Calculated properties

| Formula | Symmetry | Case | Theory | Remark | Result |
|---|---|---|---|---|---|
| the reaction Ir(EtCp)(chd)(g) → Ir(s) + cyclo[C(CHCH3)CHCHCHCH](g) + C6H6(g) + 3/2 H2(g) | - | chd: 1,3-cyclohexadiene | ωB97M-V with measured sublimation enthalpies | this method missed its lab check | 298 K reaction enthalpy 0.76 eV |
| OH-terminated α-cristobalite SiO2(101) with 4.9 single Si-OH groups per nm² | - | band of the Si-O stretch of OH bonded to Hf and Si (one mode per cell) at the reacting site after the step Hf-O-H* + SiH(NMe2)3 → Hf-O-SiH(NMe2)2* + HNMe2 (earlier: HfCl4 binds at O-H and loses Cl as HCl, then H2O replaces the grafted group's Cl with OH, releasing HCl (three times)), 1.6 nm² surface cell | rev-vdW-DF2 | the product may have lower forms | mean bond distance of the stretching bonds 1.682 Å |
| vapor-phase conversion of B(CH3)3 and CH3 into B(CH2)(CH3)2 and CH4 by an abstraction mechanism | - | - | ωB97X-D3(BJ) | - | first reactant's reacting C–H bond length 1.11 Å; Mayer bond order of the first reactant's reacting carbon–hydrogen bond 0.91; q(C) at the reaction center of reactant 1 (Hirshfeld) -0.22 e |
| atomic N adsorbed on the clean IrO2(110) surface | - | at an adsorbate coverage of 0.83 per square nanometre | rev-vdW-DF2 | the same calculation in r2SCAN+rVV10 missed its lab check; the thin slab distorts; at best metastable, as a reacted form is lower in r2SCAN+rVV10; a bond of the surface opens | binding energy to the surface (negative if bound) -3.99 eV; E(adsorbate/surface) − E(surface) − ½E(N2) 1.17 eV |
| 4H-SiC | - | Si_C–H_i center, h configuration on the C sublattice, M(q = +1) = 0 μ_B, M(q = 0) = 1 μ_B, with the q = +1 state metastable | DFT-HSE06 | one charge is never the lowest (negative U); such values missed their lab check | reorganization energy in charge state +1, from the optimized geometry of charge state 0 0.91 eV |
| hexagonal BeO | P6_3mc | WZ, [10-10] tension, other σij = 0 | DFT-r2SCAN | - | [-12-10] lateral strain at a longitudinal tensile strain of 1% -0.2 %; [-12-10] lateral strain at a longitudinal tensile strain of 2.5% -0.5 %; [-12-10] lateral strain at a longitudinal tensile strain of 5% -0.9 %; [-12-10] lateral strain at a longitudinal tensile strain of 7.5% -1.2 %; [-12-10] lateral strain at a longitudinal tensile strain of 10% -1.5 %; [-12-10] lateral strain at a longitudinal tensile strain of 12.5% -1.6 % |
| the gas-phase oxygen transfer CoCl2 + N2O → CoOCl2 + N2 | - | - | transition-state theory with Eckart tunneling on PW6B95-D3(BJ)//ωB97X-D3(BJ) | the same calculation in ωB97M-V missed its lab check on rates; a far lower saddle may exist | log10 k_HPL at 100 °C (k in cm³/molecule/s) -32.5; log10 k_HPL at 200 °C (k in cm³/molecule/s) -28.0; log10 k_HPL at 300 °C (k in cm³/molecule/s) -25.1; log10 k_HPL at 400 °C (k in cm³/molecule/s) -23.0 |
| reaction CoH(tmeda)Cl* → Co(tmeda)Cl* + H* on Co(0001) | - | tmeda: tetramethylethylenediamine | r²SCAN+rVV10//rev-vdW-DF2 | the same calculation in rev-vdW-DF2 missed its lab check; only an estimate, as no saddle converged | Ea from the adsorbed reactant 0.51 eV |
| SiF3N(CH3)2(ads) on the mixed Ni–Si termination of NiSi(010) (unit cell edges b < a < c) | - | - | optB88-vdW//rev-vdW-DF2 | the same calculation in rev-vdW-DF2 missed its lab check on binding energies | free energy of adsorption with harmonic vibrational contributions at 200 °C and 10 Pa 0.74 eV; free energy of adsorption with harmonic vibrational contributions at 300 °C and 10 Pa 1.01 eV; free energy of adsorption with harmonic vibrational contributions at 400 °C and 10 Pa 1.28 eV |
| cubic NbN | Fm-3m | (110)[1-10] shear at a constant hydrostatic pressure of 8 GPa, other stress components relaxed, stress and strain relative to the hydrostatic state | DFT-r2SCAN | in r2SCAN the structure is unstable, or nearly so, even before it's strained | length of the most stretched Nb–N bond at 17.5% shear strain 2.445 Å; length of the most stretched Nb–N bond at 19.2% shear strain 2.475 Å; length of the most stretched Nb–N bond at 21% shear strain 2.511 Å |
| reactant complex of the gas-phase protolysis Cu(hfac)(vtms) + N2H4 → Cu(NH2NH)(vtms) + Hhfac | - | singlet; Hhfac: hexafluoroacetylacetone (enol), hfac: hexafluoroacetylacetonate, vtms: vinyltrimethylsilane, SiC5H12 | PBE0-D3(BJ)//ωB97X-D3(BJ) | not checked against measurements | enthalpy relative to the separated reactants at 298 K -56.2 kJ mol⁻¹ |
| interstitial B inside the layer in free-standing monolayer InSe | - | - | DFT-HSE06 | the defect holds the carrier little better than the perfect sheet does; such values missed their lab check | (2+/+) thermodynamic transition level above the valence band edge -0.51 eV; (2+/+) thermodynamic transition level below the conduction band edge 2.78 eV; position of the +2/+1 defect transition level relative to E_vac -6.95 eV |
| Si-H bond cleavage in Si(GeH3)3-H (SiGe cluster model) by aqueous NH2O⁻ | - | 3 added explicit waters, c(etchant) = 1 mol/L, along the associative path | PBE0-D3(BJ)/SMD//B3LYP-D4 | this method missed its lab check; the vibrations don't confirm a saddle | ΔG‡(TS1) vs. separated reactants (Si–O formation, 25 °C) 38.6 kJ mol⁻¹ |
| β-Si3N4(0001) with surface group densities of 6.0 nm⁻² for NH2 and 6.0 nm⁻² for NH | - | etch step (*N)2(*NH)HfF + HF(g) → (*N)2HfF2···*NH2 (HF adding across the Hf-N back bond (to *NH); Hf in place of the reacting Si atom; the site also has a dative bond to *NH), cell area 1.50 nm² | rev-vdW-DF2//r²SCAN+rVV10 | r2SCAN+rVV10 missed its lab check on barriers | forward barrier from the adsorbed state 0.72 eV; TS energy relative to isolated reactants -0.02 eV; reverse activation barrier 1.51 eV; overall energy barrier (largest rise from any state to a later one) 0.72 eV |
| amorphous In-Ga oxide (In:Ga = 1:5) | - | O atom (bonded to 3 Ga; 3.81 Å from the defect) at interstitial H (charge +1; as a hydroxyl; nearest metals Ga at 2.5 Å, Ga at 2.6 Å, In at 2.8 Å, Ga at 2.8 Å and Ga at 2.8 Å) | DFT-r2SCAN | not checked against measurements; a learned potential made the glass; includes a lasting rearrangement of the glass; without the cell's charged background, about 0.2 eV higher per unit of positive charge; with the core hole its sign may differ | O 1s binding energy shift in the initial-state approximation, relative to the O mean in the pristine film 0.50 eV; change in the atom's initial-state O 1s binding energy on introducing the defect -0.01 eV |
| a-InGaO (In:Ga = 1:2) | - | Ga atom (bonded to 4 O; 3.50 Å from the defect) at an O vacancy holding one H (charge +1; as H on metal; the missing O was bonded to 2 In and 1 Ga; nearest metals Ga at 1.9 Å, In at 2.7 Å, Ga at 3.0 Å, Ga at 3.2 Å and In at 3.2 Å) | HSE06 on r²SCAN geometries | such values missed their lab check; a learned potential made the glass | ⁷¹Ga quadrupolar coupling constant C_Q 16.1 MHz |
| reaction Rh(CH2CHCHCH2)(Cp)* + O* → Rh(CH2CHCCH2)(Cp)* + OH* on Rh(111) | - | - | harmonic transition-state theory on rev-vdW-DF2 | this method missed its lab check on barriers; an adsorbate's ring lies on the surface, and has nearly left its metal | log10 of the forward rate coefficient in s⁻¹ per surface site at 200 °C, for unit coverages of the reactants -2.5; log10 of the forward rate coefficient in s⁻¹ per surface site at 300 °C, for unit coverages of the reactants 0.1; log10 of the forward rate coefficient in s⁻¹ per surface site at 400 °C, for unit coverages of the reactants 1.9 |
| interstitial Y atom in a-SiC:H with 42% H | - | charge state 0, ground-state site in each structural model, averaged over models | DFT-r2SCAN | the glass is a bond-switching model; charge or spin leaves the guest in some cells | net spin magnetization 1 μ_B |
| hexagonal NbSi2 | P6_222 | molybdenum diffusion by exchange with a vacancy, replacing niobium, with a niobium-site vacancy as its partner | RPBE on r²SCAN geometries | not checked against measurements; an upper bound; activation energies built on it missed their lab check | energy barrier for migration parallel to [001] 4.89 eV; upper bound on the barrier to 3D long-range migration, Em 4.97 eV; highest saddle-point energy for solute jumps, relative to the most stable solute–vacancy pair 4.86 eV |
| La- and Ta-codoped o-ZrO2 (Pca2₁), La at 6.25% and Ta at 6.25% of the cation sublattice | - | (001) film, 0% biaxial strain, one Zr28La2Ta2O64 SQS, lowest-barrier unconstrained switching path found, 32 f.u. | r²SCAN+rVV10 | - | V/N_cation at the transition state 34.63 Å³; calculated band-gap energy (at the transition state) 4.16 eV |
| a free-standing (001) film of 6 cation layers cut from polar orthorhombic (Pca21) ZrO2 | - | polar axis c, 1×2 cell, with 2 × (OH⁻ added on the positive face and H⁺ added on the negative face), doped with 2 Lu for Zr and 1 O vacancy per 53 Å² cell, dopants in the outermost cation layer at the polarization's positive face | r²SCAN+rVV10 | this method missed its lab check; the doped film is only metastable with the dopants in the middle; includes a rearrangement of a face with the dopants in the middle | Lu dopant segregation energy referenced to the mid-film position, negative for favorable segregation 0.017 eV per Lu |
| Ga dangling bond back-bonded to three N atoms near the interface of SiO2 on the polar faces of Al0.25Ga0.75N | - | 0.6 Å into the Al0.25Ga0.75N from interface 1, the metal face, (0001), of Al0.25Ga0.75N against SiO2, total charge 0, reaction: Ga-H + H′2 → Ga-H′ + HH′ | HISS | one path at one site in one model; more than one step, with one saddle converged; not checked against measurements | transition-state energy relative to the isolated neutral passivated site and gas-phase H2 0.55 eV |
| Zr_1 on Ti(0001) | - | - | r²SCAN+rVV10 | this method missed its lab check on metal adatoms | ΔE_ads from the free atom (negative = exothermic) -5.136 eV |
| an antiparallel bilayer of H-WTe2 on ZrS2 sliding from AbC AcA to AbC BaB stacking | - | sites lettered from the bottom, anions in capitals, strained to a common lattice | DFT (LDA) | not checked against measurements; rough, as the gap is nearly or fully closed; the LDA lacks long-range dispersion | interlayer binding energy (in AbC AcA stacking) 16.77 meV/Å² |